DFT results

## Ba2Bi2O5 in P4/mmm, tetragonal
DFT (r2SCAN) results
compression modulus: 86 GPa